DFT results

We ran rev-vdW-DF2 on Ti(HCl)NCl3/TiN(100) with mixed N/Ti termination (remark: some starts fell apart, so it may be short-lived) and found that its Ti–N bond length in the adsorbate is 1.75 Å.